Computed values

compound & case & functional & remark & ε(+4/0) above E$_{V}$ of bixbyite In$_{2}$O$_{3}$ [eV] \\
\hline
near-interfacial (V_O + N) defect in the a-Al$_{2}$O$_{3}$/bixbyite In$_{2}$O$_{3}$(001) heterostructure & in the bixbyite In$_{2}$O$_{3}$ region, d = 2.4 Å from interface 1 & HISS & one site in one model; the defect moves or rebonds away from this site; includes a wider rearrangement of the stack; an unsure charge correction; the same calculation in HSE06 missed its lab check & 2.41 \\